First-principles data

DFT-r2SCAN run on spinel CuRh2S4(100) surface (space group #227) finished: surface energy = 0.86 J/m²
DFT-HSE06 run on orthorhombic SiAs2 (space group #55) finished: calculated least direct gap = 1.63 eV, calculated band gap with spin-orbit coupling = 1.49 eV
DFT-r2SCAN run on Ni2GeSi (space group P21/m), interstitial Ni finished: binding energy of one added Ni atom = -0.57 eV, volume that one added Ni atom takes up = 13.5 Å³, change of the cell's net moment with one Ni atom added = 0.00 μB
r²SCAN+rVV10 run on Zr3Ti2Ga3(10-12) surface (space group #193) finished: work function = 4.15 eV
DFT-r2SCAN run on Zr5InBi3 (space group P63/mcm) finished: net magnetic moment = 0.00 μB per atom
DFT-r2SCAN run on Mn2FeGe5 (space group P-4n2), dilute Sn solute finished: heat of solution of Sn on Ge's site = 0.39 eV, heat of solution of Sn on Ge's site at saturation = 0.39 eV, change of volume by one atom of Sn on Ge's site = 8.0 Å³
r²SCAN+rVV10 run on PtSbTe(210) surface (space group #198) finished: work function = 4.67 eV
DFT-r2SCAN run on KBaAu2Sb2 (space group #164) finished: net magnetic moment = 0.00 μB per atom
DFT-r2SCAN run on ZnMoN2 (space group P63mc), (10-13) surface finished: surface energy = 2.22 J/m²
DFT-r2SCAN run on NbCoGe (space group #62) finished: formation energy = -0.42 eV per atom
DFT-r2SCAN run on Mn5Fe (space group #65) finished: net magnetic moment = 0.00 μB per atom
DFT-HSE06 run on K3CuS2 (space group #167) finished: formation energy = -1.04 eV per atom
DFT-HSE06 run on Gd7GaMo12O48 (space group #8) finished: calculated band gap with spin-orbit coupling = 5.01 eV
DFT-r2SCAN run on Li2La3Al9 (space group #71) finished: mean energy of a set of vacancies = 1.37 eV
DFT-r2SCAN run on La16Ir16Si8S (space group #1), without spin polarization finished: density = 10.37 g/cm³, cohesive energy = 6.23 eV/atom, states at Fermi level = 0.521 per eV per atom
DFT-r2SCAN run on Na2ZnSiO4 (space group #7) (remark: no self-trapped carrier was found) finished: electron self-trapping energy = 0.00 eV
DFT-r2SCAN run on Sr2Pd(010) surface (space group #62) finished: work function = 2.48 eV
r²SCAN+rVV10 run on GaAl3Sb4(311) surface (space group #215) finished: surface energy = 0.84 J/m²
r²SCAN+U+rVV10 run on CoTi2O5 (space group #63) finished: shear modulus = 70 GPa, Young's modulus = 187 GPa
DFT-r2SCAN run on SrAlSiN3 (space group Cc) finished: density = 4.18 g/cm³, energy above competing phases = 5 meV/atom, cohesive energy = 5.54 eV/atom [lab value: SrAlSiN3 (orthorhombic, Cmc21): density = 4.145 g/cm³ (calculated from X-ray cell)]
DFT-r2SCAN run on Mn2In2Ge(010) surface (space group #164) finished: surface energy = 0.81 J/m²
DFT-r2SCAN run on Gd12BiTa3O28 (space group #12) finished: formation energy = -3.43 eV per atom
DFT-r2SCAN run on Pr2NbSbO8 (space group #119) finished: density = 5.33 g/cm³, energy above competing phases = 115 meV/atom
DFT-r2SCAN run on Y3Ni19B10O (space group #8), without spin polarization finished: density = 7.55 g/cm³, cohesive energy = 5.49 eV/atom, states at Fermi level = 0.50 per eV per atom